First-principles data

Q: What does PBEsol give for HfNb3Ru2Zn2 (I4mm)?
A: The volume is 16.0 Å³/atom.

Q: What does HSE06 give for Au₄Ca₂Ba₂As₃P (Cm) (under an applied pressure of 2 GPa)?
A: The volume is 23.6 Å³/atom.